N diffusion along the coincidence interface of Rh(111) with Al-terminated α-Al2O3(0001) (matched at 3:1 surface cells, rotated by 30°, Al2O3 strained by -2.2% and -2.2%) was studied in RPBE (remark: the same calculation in r2SCAN missed its lab check; an idealized interface; some host atoms leave their sites in the lowest form; the cell's two interfaces act on each other across the thin layer), where its energy of the interstitial N above the most stable state of N there equals 0.00 eV.
Within PBEsol, N diffusion along the coincidence interface of Cu(111) with O-terminated α-quartz SiO2(0001) (matched at 4:1 surface cells, rotated by 0°, SiO2 strained by 2.8% and 2.8%) (remark: the same calculation in r2SCAN missed its lab check; an idealized interface; some host atoms leave their sites in the lowest form) is found to have an energy of the interstitial N above the most stable state of N there of 0.30 eV.